With CCSD(T)//ωB97X-D3(BJ), we obtain for the dissociation of gas-phase ZnCl2(C2H4) on electron capture into neutral Cl and a loose fragment complex of overall formula ZnCl(C2H4)⁻ (remark: not checked against measurements) a thermochemical threshold energy at 0 K of 2.51 eV.

Calculations on the gas-phase ion-pair formation e⁻ + nOctSH → CH3CH2CH2CH2CH2CH2CH2⁺ (rearranged) + CH2SH⁻ + e⁻ (parent molecule: 1-octanethiol) with r2SCAN-D4//ωB97X-D3(BJ) (remark: not checked against measurements) yield a thermochemical threshold energy at 0 K of 9.57 eV.

With RPBE on r2SCAN geometries, we obtain for Ru-site Cu in amorphous Ru46W28N26 (site-averaged) (remark: not checked against measurements; a learned potential made the glass; only 1 site gave a value; sites were chosen for an easy hop of the host's atom) a barrier to hop into a neighbouring Ru vacancy of 0.17 eV and an activation energy of the vacancy hop relative to Ru's own (barrier difference less binding) of -0.52 eV.

Calculations on the reaction Cl* + H* → HCl(g) (recombinative desorption) at neighbouring atoms of two dimers in one row (Si-Cl and Si-H) on otherwise clean Si(001)-2×1 with one Sn atom occupying the closest equivalent top site that is not bonded to the site (in-plane supercell area 2.36 nm²) with rev-vdW-DF2//r2SCAN+rVV10 (remark: not checked against measurements; a state with two lone dangling bonds may have a lower, spin-polarized form) yield a reaction energy (to the separated products) of 2.32 eV, a reaction energy (to the adsorbed products, before desorption) of 1.93 eV and a desorption energy of the gaseous product of 0.39 eV.

Calculations on the reaction O(surface) + 2 HF(g) → 2 F(surface) + H2O(g) on reconstructed clean β-Ga2O3(010) surface after replacement of 5.1 O atoms per nm² with 2 F each (1.37 nm² slab cell) with HSE06//r2SCAN+rVV10 (remark: not checked against measurements; a rebuilt layer, which a real surface needn't reach) yield a mean reaction energy (from zero up to this coverage) of -1.92 eV and a mean reaction energy (from 2.9 per nm² up to this coverage) of -1.88 eV.

With LAK ΔSCF on r2SCAN geometries, we obtain for an O atom (bonded to 1 Si at 1.66 Å and 2 Hf at 2.23 to 2.27 Å; bonded to the added Si; 2.0 Å into the amorphous HfO2 from the electrode's outer plane) at Si on Ti's site (0.9 Å outside the electrode's outer plane) in a stack of TiN(001)/a-HfO2/TiN(001) stack with 5.2 extra O atoms per nm² (remark: atoms' shifts narrowly missed their lab check; one small model of the interface; the stack has a lower, rebuilt form; includes a wider rearrangement of the stack; atoms move off their sites) a core-level O 1s binding-energy shift (relative to the same atom without the defect) of 1.25 eV.

Calculations on the gas-phase ion-pair formation e⁻ + B(SiMe3)Cl2 → BCl2⁻ + SiMe3⁺ + e⁻ with PBE0-D3(BJ)//ωB97X-D3(BJ) (remark: not checked against measurements) yield a thermochemical threshold energy at 0 K of 8.77 eV.

With r2SCAN+rVV10, we obtain for one HF molecule in OSG network (SiCOH) of composition Si22C22O33H66 with as many CH3 groups as silicon atoms (transition state with closest guest–host pair H···O at 1.58 Å, in one cell's bottleneck centred 1.2 Å from the nearest atom of the glass without the guest) (remark: the glass is a bond-switching model; one of the path's saddles is unconfirmed, so the barrier may be too low; a lower path may be missing) a Bader charge of the molecule of -0.06 e, a bond length in the molecule of 0.962 Å, a largest displacement of an atom of the glass of 1.16 Å and a strain energy of the glass of 0.30 eV.